CuTaS2 (space group R3m)
functional: DFT-r2SCAN
ΔH_f: -0.90 eV per atom

SrVO3Cl (space group Pnma)
functional: DFT-r2SCAN
ΔH_f: -2.84 eV per atom

MnNi6Ge (space group Fm-3m)
functional: r²SCAN+rVV10
ΔH_f: -0.21 eV per atom

Na2Mn(CO3)2 (space group R-3m)
functional: r²SCAN+U
ΔH_f: -1.88 eV per atom

Li3PO2F4 (space group Ama2)
functional: DFT-HSE06
ΔH_f: -2.76 eV per atom

Ba2Cu2MgS4 (space group Fddd)
functional: r²SCAN+rVV10
ΔH_f: -1.14 eV per atom

ErCl3 (space group C2/m)
functional: optB86b-vdW
ΔH_f: -2.50 eV per atom
measured: formation enthalpy -992.4 kJ/mol (monoclinic, 298 K)

PbScO(BO3) (space group P21/m)
functional: DFT-r2SCAN
ΔH_f: -2.68 eV per atom

BaLaCu2O4 (space group I-42m)
functional: DFT-PBE
ΔH_f: -1.86 eV per atom

SrCuO2 (space group P4_2/mmc)
functional: r²SCAN+rVV10
ΔH_f: -1.96 eV per atom

GdAgAu (space group Pnma)
functional: DFT-r2SCAN
ΔH_f: -0.60 eV per atom

PmNiO3 (space group P2_1/m)
functional: r²SCAN+U
ΔH_f: -2.32 eV per atom